First-principles data

GeSi2O6 (C2/c, #15), gallium on the germanium site, 1/4 substitution
functional: PBEsol+D3(BJ)
net magnetic moment of the simulation cell (spin only): 1 Bohr magnetons
maximum spin magnetic moment on a single atom: 0.097 Bohr magnetons

Mg2SiO4 (Cmc21, #36), antimony on the silicon site, 1/6 substitution
functional: SCAN
net magnetic moment of the simulation cell (spin only): 1 Bohr magnetons
maximum spin magnetic moment on a single atom: 0.245 Bohr magnetons